rigid-ion Morse (force field) run on Ba2TiSnO6 (P4/mmm), (001)-plane biaxial strain: +3% finished: energy relative to the unstrained cell = 17.50 meV/atom, mean in-plane stress, positive in tension = 6.614 GPa
EAM (force field) run on TiCo2Al (P4/mmm), (110)-plane biaxial strain: +1% finished: energy relative to the unstrained cell = -0.694 meV/atom, mean in-plane stress, positive in tension = -0.681 GPa
PET-OMAD-S (machine-learned potential) run on ZrPbS (P4/nmm), (001)-plane biaxial strain: -4.5% finished: energy relative to the unstrained cell = 70.50 meV/atom, mean in-plane stress, positive in tension = -13.13 GPa
WC run on CdHgSe2 (P-4m2), (001)-plane biaxial strain: +1% finished: energy relative to the unstrained cell = 0.536 meV/atom, mean in-plane stress, positive in tension = 0.321 GPa
PET-MAD-S 1.6 (machine-learned potential) run on delta-MoN (P63mc), -1% biaxial strain in the (0001) plane finished: energy relative to the unstrained cell = 2.734 meV/atom, mean in-plane stress, positive in tension = -4.428 GPa
PBEsol run on Au3Cu3Sn2 (Amm2), +4.5% uniaxial strain along [100] (remark: doubtful) finished: energy relative to the unstrained cell = 4.294 meV/atom
PET-OMat-S (machine-learned potential) run on CaTiB4C4 (P4/m), -3% biaxial strain in the (001) plane finished: energy relative to the unstrained cell = 41.64 meV/atom, mean in-plane stress, positive in tension = -24.96 GPa
LDA run on Ru2Ge3 (P-4c2), (001)-plane biaxial strain: +1.5% finished: energy relative to the unstrained cell = 6.937 meV/atom, mean in-plane stress, positive in tension = 5.040 GPa
MACE-MPA-0 (machine-learned potential) run on YbSi (Cmcm), -0.8% [100] uniaxial strain finished: energy relative to the unstrained cell = 0.376 meV/atom, uniaxial stress, positive in tension = -0.674 GPa
PET-MAD-S 1.6 (machine-learned potential) run on Ta4V3C7 (R-3m), +4.5% shear strain between [1-100] and [0001] finished: energy relative to the unstrained cell = 12.32 meV/atom, shear stress = 8.632 GPa
PET-OMAD-S (machine-learned potential) run on InGa2N3 (Cm), (001)-plane biaxial strain: -2% finished: energy relative to the unstrained cell = 8.752 meV/atom, mean in-plane stress, positive in tension = -5.699 GPa
rigid-ion Morse (force field) run on tausonite (STO), (001)-plane biaxial strain: +0.8% finished: energy relative to the unstrained cell = 1.205 meV/atom, mean in-plane stress, positive in tension = 1.973 GPa
PET-OMat-S+D3(BJ) (machine-learned potential) run on In2Al3As5 (R3m), (0001)-plane biaxial strain: -1.5% finished: energy relative to the unstrained cell = 4.824 meV/atom, mean in-plane stress, positive in tension = -2.093 GPa
PBEsol run on CaZn2Cu3 (Cmmm), -1.5% uniaxial strain along [100] finished: energy relative to the unstrained cell = 1.202 meV/atom, uniaxial stress, positive in tension = -1.539 GPa
PET-OMat-S (machine-learned potential) run on W3MoSi8 (C2/m), (010)-plane biaxial strain: +3% finished: energy relative to the unstrained cell = 36.67 meV/atom, mean in-plane stress, positive in tension = 13.44 GPa
SevenNet-0+D3(BJ) (machine-learned potential) run on Ru2SnSeS2 (Pc), (010)-plane biaxial strain: +2%, cell clamped out of plane finished: energy relative to the unstrained cell = 9.544 meV/atom, mean in-plane stress, positive in tension = 4.247 GPa
Stillinger-Weber (force field) run on Zn5S4Te (I-4m2), (001)-plane biaxial strain: +1.5%, cell clamped out of plane finished: energy relative to the unstrained cell = 6.483 meV/atom, mean in-plane stress, positive in tension = 3.063 GPa
MACE-MPA-0 (machine-learned potential) run on SnGe3HfSiN8 (Pm), -0.75% [100] uniaxial strain finished: energy relative to the unstrained cell = 0.194 meV/atom, uniaxial stress, positive in tension = -0.612 GPa
PET-OMAD-S (machine-learned potential) run on delta-titanium nitride, (110)-plane biaxial strain: +1% finished: energy relative to the unstrained cell = 3.151 meV/atom, mean in-plane stress, positive in tension = 5.383 GPa
rev-vdW-DF2 run on Si3H (P-3m1), (0001)-plane biaxial strain: +1% finished: energy relative to the unstrained cell = 2.036 meV/atom, mean in-plane stress, positive in tension = 1.827 GPa
r2SCAN run on Na3LiNb4O12 (C2), (001)-plane biaxial strain: +1.5% finished: energy relative to the unstrained cell = 4.841 meV/atom, mean in-plane stress, positive in tension = 3.742 GPa
PET-OMat-S (machine-learned potential) run on Nd2Li3Ag (R-3m), +2% [0001] uniaxial strain finished: energy relative to the unstrained cell = 0.978 meV/atom, uniaxial stress, positive in tension = 0.642 GPa
SevenNet-l3i5+D3(BJ) (machine-learned potential) run on Ga3B3N5As (Cm), +0.8% uniaxial strain along [100] finished: energy relative to the unstrained cell = 0.185 meV/atom, uniaxial stress, positive in tension = 0.662 GPa
MACE-MPA-0 (machine-learned potential) run on WMoN2 (Pmm2), strained +1.5% in shear between [001] and [100] finished: energy relative to the unstrained cell = 1.240 meV/atom, shear stress = 2.674 GPa